A neutral S-on-Cu antisite in Cu2SO4 (Fddd) (28-atom cell) was studied in HSEsol, where its computed width of the largest electronic gap close to E$_{F}$ equals 1.532 eV, its computed energy of the lowest unoccupied state relative to the highest occupied state equals 1.267 eV, its total spin magnetic moment of the cell equals 1 Bohr magnetons and its highest spin magnetic moment among all atomic sites equals 0.487 Bohr magnetons.
Within DFT-r2SCAN, a neutral nitrogen-site vacancy (V$_{N}$) in rock-salt HfN (Fm$\bar{3}$m, cubic) (supercell size: 32 atoms, chemical potential limit: N-rich) (remark: doubtful: it includes the strain energy of another functional's geometry) is found to have an E$_{f}$ of 3.5 eV.
Within optB88-vdW, the (110) surface of Ba2Te3 (I41md) (7.0 Å film) is found to have an ionization energy of 4.4 eV.
BaSr3F4Cl4 (I4mm) was studied in DFT-PBE, where its ε$_{s}$ equals 11.
Within DFT (LDA), a nitrogen substitutional on oxygen (N$_{O}$) in rock-salt SrO (substitution level 1/16) is found to have a ΔE$_{sub}$ of 5.7 eV.
Within DFT-PBE, a platinum substitutional on nickel (Pt$_{Ni}$) in B20 NiSi (P2$_{1}$3, cubic) (substitution level 1/16) (remark: doubtful: it includes the strain energy of another functional's geometry) is found to have a ΔE$_{sub}$ of 0.3 eV.
A film, in (100) orientation, of GaSn (thickness ~11 Å, Si replacing the outermost Sn atoms) was studied in DFT-PBE, where its E$_{vac}$ − E$_{F}$ equals 4.4 eV.
In3As2P (Cmc21) was studied in GFN1-xTB (tight binding), where its bulk modulus equals 58 GPa.